Within mTASK, tetragonal BaCoCu₂O₄ (space group P4/mmm) (using the SrCoCu₂O₄ cell parameters) is found to have a DOS near EF (about ±0.2 eV) of 0.276 states/eV per atom, a spin polarization near EF of 43.32 % and a largest local spin magnetic moment μ_spin of 2.037 Bohr magnetons.

trigonal Ba₂SrZn₂ (space group P3̄m1) was studied in AM05, where its DOS near EF (about ±0.2 eV) equals 1.175 states/eV per atom.

Within SOGGA11, Sc2RuAl (space group Fm-3m) (on the lattice of Sc2RuCo) is found to have a DOS near EF (about ±0.2 eV) of 0.516 states/eV per atom, a Fermi-surface average of vF of 4.875 10⁵ m/s, a ħω_p (directional average) of 4.526 eV and an orientationally averaged ρλ figure of merit of 12.03 10⁻¹⁶ Ω m².

trigonal LaYGa₂Si₂ (space group P3̄m1) was studied in HSEsol, where its DOS near EF (about ±0.2 eV) equals 0.143 states/eV per atom.

trigonal TiSTe (space group P3̄m1) ((0001) plane strained biaxially by -1.5%) was studied in HSE, where its DOS near EF (about ±0.2 eV) equals 0.338 states/eV per atom.

Rb2TaMnF6 (space group Fm-3m) was studied in PBEsol+SOC, where its DOS near EF (about ±0.2 eV) equals 0.332 states/eV per atom, its largest local spin magnetic moment μ_spin equals 4.374 Bohr magnetons and its largest single-atom μ_orb (magnitude) equals 0.314 Bohr magnetons.

AlB2-type yttrium disilicide (+3.6% [11̄00] uniaxial strain) was studied in HISS, where its DOS near EF (about ±0.2 eV) equals 0.442 states/eV per atom, its Fermi-surface average of vF equals 7.821 10⁵ m/s and its axial stress under uniaxial loading (tensile positive) equals -4.720 GPa.

AgLaSn (space group P4/nmm) was studied in optB86b-vdW, where its DOS near EF (about ±0.2 eV) equals 0.360 states/eV per atom.

Within GGA-PBEsol, tetragonal TiIn (space group P4/mmm) is found to have a DOS near EF (about ±0.2 eV) of 0.811 states/eV per atom, a Fermi-surface average of vF of 3.643 10⁵ m/s, a Voigt–Reuss–Hill shear modulus of 63.15 GPa, a Young's modulus E in the Hill approximation of 158.9 GPa, an elastic stiffness coefficient c11 of 193.0 GPa and an elastic stiffness coefficient c12 of 56.56 GPa.

Within LDA, rhombohedral MnAgF₆ (space group R3̄) is found to have a DOS near EF (about ±0.2 eV) of 0.682 states/eV per atom, a spin polarization near EF of 96.89 % and a largest local spin magnetic moment μ_spin of 2.405 Bohr magnetons.

Within LDA, trigonal Ti₄CSb₂N (space group P3̄m1) is found to have a DOS near EF (about ±0.2 eV) of 0.597 states/eV per atom.

Within r²SCAN, tetragonal TiZnIn₂ (space group P4/mmm) (using the ScZnIn₂ cell parameters) is found to have a DOS near EF (about ±0.2 eV) of 0.356 states/eV per atom, a ħω_p (directional average) of 4.327 eV, an in-plane Drude plasma frequency of 4.312 eV, a free-carrier plasma energy in the c direction of 4.356 eV, an orientationally averaged ρλ figure of merit of 18.25 10⁻¹⁶ Ω m² and an in-plane ρ0 × λ (⊥ c) of 18.01 10⁻¹⁶ Ω m².

tetragonal Nb₂MoPt (space group P4/mmm) was studied in AM05, where its DOS near EF (about ±0.2 eV) equals 0.914 states/eV per atom and its Fermi-surface average of vF equals 3.868 10⁵ m/s.

BaCa (space group Cmmm) was studied in r²SCAN, where its DOS near EF (about ±0.2 eV) equals 1.303 states/eV per atom, its Fermi-surface average of vF equals 2.743 10⁵ m/s and its ħω_p (directional average) equals 2.482 eV.

Within rSCAN, rhombohedral B₃AlAsSb₃ (space group R3m) (using the B₃AlPSb₃ cell parameters) is found to have a DOS near EF (about ±0.2 eV) of 0.148 states/eV per atom.

orthorhombic Sr₂Zn₄GaSnGe₂ (space group Amm2) was studied in vdW-DF-C09, where its DOS near EF (about ±0.2 eV) equals 0.209 states/eV per atom.